formula, space group, system, functional, remark, result
first transition state in the aqueous cleavage of the Si-H bond of SiH2(SiH3)-H (a cluster model of silicon) by water (helped by NH3), -, "3 further explicit waters, etchant at 1 mol/L, associative path; at this point: Si-O forms and H transfer", B3LYP-D4/C-PCM, -, distance between the central Si and the leaving H 1.486 Å; imaginary frequency magnitude 132 1/cm; d(Si–O) of the forming bond 2.279 Å; ∠(incoming group···central atom–leaving group) 81 °
gaseous Ti(NMe2)3(OSiH3), -, name: tris(dimethylamido)(siloxo)titanium, G0W0@ωB97X-D3(BJ)//ωB97X-D3(BJ), not checked against measurements, "BE of occupied level 7 (levels counted from the highest, degeneracies grouped) 13.1 eV; BE of occupied level 8 (levels counted from the highest, degeneracies grouped) 13.8 eV; BE of occupied level 9 (levels counted from the highest, degeneracies grouped) 13.8 eV; BE of occupied level 10 (levels counted from the highest, degeneracies grouped) 14.9 eV; BE of occupied level 11 (levels counted from the highest, degeneracies grouped) 15.4 eV; BE of occupied level 12 (levels counted from the highest, degeneracies grouped) 15.8 eV"
sphalerite zinc(II) selenide, -, "Al atom occupying a Zn lattice site, charge +1, atom: Zn with 4 Se at 2.44 to 2.51 Å, 4.0 Å from the defect", r2SCAN ΔSCF, "such values missed their lab check, which had only other elements", "Zn 2p core-level shift (CLS) referenced to the ideal bulk crystal 0.40 eV; initial-state component of the zinc 2p XPS chemical shift, referenced to the defect-free host 0.39 eV; ΔEB(Zn 2p) due to final-state effects (vs. the pristine host) 0.01 eV"
amorphous InGaZnO4 of low density (5.53 g/cm³), -, metal atom (of those within 4 Å) whose 1s level changes most at interstitial H (charge +1), HSE06 ΔSCF on r2SCAN geometries, not checked against measurements; a learned potential made the glass; some sites include a lasting rearrangement of the glass, 1-standard-deviation spread of the Ga 2p XPS chemical shift over the 12 sites at which that atom is gallium 0.28 eV; 1-standard-deviation spread of the In 3d XPS chemical shift over the 12 sites at which that atom is indium 0.34 eV
"gallium zinc oxide (amorphous, 5 Ga per 1 Zn)", -, "Zn atom (neighbours O at 1.99, 1.99, 2.01 and 2.48 Å; H at 1.71 Å; nearest metal Ga at 2.82 Å; 1.71 Å from the defect) at interstitial H (charge -1; as H on metal; nearest metals Zn at 1.7 Å, Ga at 1.7 Å, Zn at 2.5 Å, Ga at 2.9 Å and Ga at 3.1 Å)", LAK ΔSCF on r2SCAN geometries, "not checked against measurements; a learned potential made the glass; usually not the lowest form at this charge; without the cell's charged background, about 0.2 eV higher per unit of positive charge", Zn 2p XPS binding energy shift vs. the mean over Zn atoms in the defect-free film -0.23 eV
reaction Rh(EtCp)(chd)* + O* → Rh(cyclo[CH2CHCHCHCHCH])(EtCp)* + OH* on Rh(211) precovered with 7.9 O per nm², -, "1.78 nm² cell, chd: 1,3-cyclohexadiene", rev-vdW-DF2, "this method missed its lab check on clean surfaces' barriers; the surface itself rearranges; the layer rearranges into a higher form than its reference, and a lower one may exist; the barrier may be too low, as DFT didn't follow the whole path; the clean surface's cell may differ in width", "ETS(covered) − ETS(clean), both relative to the gas phase 1.91 eV"
"GaAs(110) slab, initially bare, with F surface coverage of 8.9 atoms per square nanometre", -, surface area of 1.35 nm² per cell, r2SCAN+rVV10, "a rebuilt layer, which a real surface needn't reach; from a provisional projection", "⟨ICOHP⟩ of F–Ga bonds for an added F atom bound to 2 Ga with at least one of them over 0.6 Å higher than itself -4.32 eV; average ICOBI(F–Ga) (added F bound to 2 Ga, one or more of which sit over 0.6 Å above it) 0.39"
gaseous InMe(OMe), -, name: methoxo(methyl)indium, binary-encounter-Bethe (BEB) theory on G0W0 levels//ωB97X-D3(BJ), not checked against measurements, ⟨σ_ion v⟩ for Maxwellian electrons at kT_e = 2 eV 5.8e-16 m³/s; ⟨σ_ion v⟩ for Maxwellian electrons at kT_e = 3 eV 3.7e-15 m³/s; ⟨σ_ion v⟩ for Maxwellian electrons at kT_e = 5 eV 2e-14 m³/s; ⟨σ_ion v⟩ for Maxwellian electrons at kT_e = 10 eV 9.4e-14 m³/s
intermetallic Al6Re, Cmcm, "vacancy–C complex (V_Al–C_i), Al(8g) vacancy", LAK + defect scattering theory, "not checked against measurements; only the initial slope, as a whole at.% may add far less", "Δρ0,avg/c in the dilute limit 83.7 μΩ cm per at.%"
bulk Ge (Fd-3m) containing Be_Ge defects at a site fraction of 0.781% (3.4×10²⁰ cm⁻³), -, "non-SOC calculation, ordered array of neutral impurities, host at its undoped r2SCAN lattice constants, conduction band edge defined at L", TASK on r2SCAN geometries, not checked against measurements, "doped-to-undoped band velocity ratio at the Fermi surface, corrected for supercell band folding 0.99; spectral weight of the unfolded band at the Fermi surface 88 %; proportion of the band's wavefunction weight on Be sites at E = EF 1.7 %; wavefunction weight of the undoped band on the replaced atom at kF 0.8 %"
bare Cu(100), -, "C atom (bonded to 2 H, C and S) of intact adsorbed EtSH, coverage 0.99 per nm²", PBEsol ΔSCF on r2SCAN+rVV10 geometries, "its lab check passed, but had no case like this", "binding energy of the C 1s photoemission line (zero at the Fermi level, calibrated using one measured line) 285.47 eV"
"wurtzite AlN with Y on 16.7% of the cation sites, with the dopants confined to every second basal plane", -, "stress-free, Al40Y8N48 cell, lowest unconstrained path found for polarization reversal in 48 formula units", HSE06 on r2SCAN+rVV10 geometries, -, calculated Eg (at the transition state) 3.97 eV
ZrSiO4 in the amorphous state, -, "one Ar atom, at one cell's bottleneck, in a ring of 5 Zr, 4 Si and 9 O atoms, centred 1.83 Å from the nearest atom of the undisturbed glass, closest contact Ar to O 2.57 Å", r2SCAN+rVV10, not checked against measurements; a learned potential made the glass; bonds of the glass change, "activation energy for permeation, from the gas phase to the top of the easiest path through the glass 1.66 eV; bottleneck energy of the easiest diffusion path through the glass, relative to the most stable site 1.32 eV; change in the permeation barrier due to zero-point motion 0.02 eV"
"TiN(111), with a full layer of NH in the places of the next N", -, "C atom (bonded to 3 H and Al; one of 2 alike) of intact adsorbed AlMe2(OiPr), coverage 1.08 per nm²", r2SCAN on r2SCAN+rVV10 geometries, an idealized termination; the hole is probably overscreened in this small cell, "net Bader charge of the core-ionized carbon atom, core-hole charge included -1.34 e; gain in QTAIM electron population of the adsorbate due to the core hole (exaggerates the charge transfer) 0.27"
hydroxylated α-Al2O3(0001) (15.3 bridging OH/nm²), -, "band of the wag of CH2 bonded to two C (one mode per cell) at the reacting site after the step Ru(chd)(CO)3 → Ru(chd)(CO)2* + CO (chd = 1,3-cyclohexadiene), in-plane cell area of 1.4 nm²", r2SCAN+rVV10, the product may have lower forms, fraction of the band's vibrational character from the assigned motion 76 %
"indium gallium oxide (amorphous, 2 In per 1 Ga)", -, "Ga atom (bonded to 4 O; 2.38 Å from the defect) at an O vacancy holding two H (charge +2; as one H on metal and a hydroxyl; the missing O was bonded to 4 In; nearest metals In at 2.1 Å, In at 2.2 Å, In at 2.5 Å, In at 2.6 Å and Ga at 3.6 Å)", DFT (r2SCAN), "not checked against measurements; a learned potential made the glass; without the cell's charged background, about 0.2 eV higher per unit of positive charge; with the core hole its sign may differ", "Ga 1s binding energy shift in the initial-state approximation, relative to the Ga mean in the pristine film 0.17 eV; initial-state contribution to the Ga 1s binding energy shift, referenced to the same atom with no defect present 0.49 eV"
H-capped Si(110) with H bonded 1:1 to the top-layer Si atoms, -, "N atom (in N2, which has no bond to the surface; bonded to N; one of 2 alike) of reacted N2O (split into N2 (with no bond to the surface) and O (on Si)), adsorbate coverage of 0.80 per nm²", HSE06 ΔSCF on r2SCAN+rVV10 geometries, "not checked against measurements; other products may be lower; less sure, as electrons probably drifted into a level that the hole pulls down; a charge-transfer final state, so the main line may lie higher", "BE(N 1s) − BE(N 1s, N bonded to N in N2O gas) -2.31 eV"
hafnium zirconate (HfZrO4), Pc, "Ga–Ga complex (Ga_Hf–Ga_Hf), polar orthorhombic phase, Hf and Zr in alternate (001) planes, charge -2, atom: Ga with 6 O at 1.94 to 2.28 Å, part of the defect", HSE06 ΔSCF on r2SCAN geometries, "such values missed their lab check, which had only other elements", ΔEB(Ga 2p) relative to Ga_Hf (q = -1) -0.20 eV
"substrate-free Hf0.5Zr0.5O2 film 6 cation layers thick, cut parallel to the (101) plane of the tetragonal P42/nmc crystal", -, "indexed on a 3.6 × 3.6 × 5.2 Å cell, Hf and Zr in alternate planes, with 2 H2O taken up on each face, doped with 2 La for Hf and 1 O vacancy per 45 Å² cell, dopants in the middle layers", r2SCAN on r2SCAN+rVV10 geometries, not checked against measurements; the doped film is only metastable, "ΔE_sol(La) (hex. La2O3 in, monoclinic HfO2 out) -0.089 eV per La"
amorphous In-Ga-Zn oxide (In:Ga:Zn = 3:2:1), -, "In atom (neighbours O at 2.05, 2.22, 2.24, 2.38 and 2.42 Å; H at 1.80 Å; nearest metal Zn at 2.86 Å; 1.8 Å from the defect) at interstitial H (charge -1; as H on metal; nearest metals In at 1.8 Å, Ga at 2.4 Å, Ga at 2.9 Å, In at 2.9 Å and Zn at 3.0 Å)", HSE06 on r2SCAN geometries, "such values missed their lab check, which had only other elements; a learned potential made the glass; usually not the lowest form at this charge", QCC C_Q for In-115 -468 MHz; EFG tensor asymmetry 0.42
tetragonal rutile stannic oxide, -, "vacancy–Zn complex (V_O–Zn_Sn), charge +1, spin 1/2, about Cs symmetry, nucleus: Sn with 6 O at 2.06 to 2.08 Å, 4.82 Å from the atom with the most spin, mean of 2 alike", hybrid DFT (HSE06), the isotropic part lacks core polarization, a_iso(¹¹⁹Sn) 11.9 MHz; anisotropic part (A∥ − a)/2 of the ¹¹⁹Sn hyperfine interaction -0.80 MHz
wurtzite gallium(III) nitride, P63mc, "N–Sc complex (N_i–Sc_Ga), charge +2, spin 1/2, about Cs symmetry, nucleus: Sc with 6 N at 2.02 to 2.40 Å, part of the defect, 2.36 Å from the atom with the most spin", r2SCAN on HSE06 geometries, not checked against measurements, ⁴⁵Sc quadrupolar coupling constant CQ -45.7 MHz
amorphous Ga-Zn oxide (Ga:Zn = 1:2), -, "Zn atom (bonded to 4 O; 3.02 Å from the defect) at interstitial H (charge +1; as a hydroxyl; nearest metals Zn at 2.2 Å, Ga at 2.5 Å, Zn at 2.5 Å, Zn at 2.9 Å and Ga at 3.0 Å)", HSE06 on r2SCAN geometries, such values missed their lab check; a learned potential made the glass, ⁶⁷Zn quadrupolar coupling constant C_Q -19.9 MHz
surface reaction CO2(a) → CO(a) + O(a) on Ir(111) at a pre-existing CO coverage of 3.9 nm⁻², -, in-plane cell area 1.03 nm², RPBE//rev-vdW-DF2, -, "reverse activation barrier from the separately adsorbed products 1.31 eV; apparent activation energy relative to the gas-phase reactant 1.51 eV; ETS(covered) − ETS(clean), both relative to the gas phase 0.42 eV"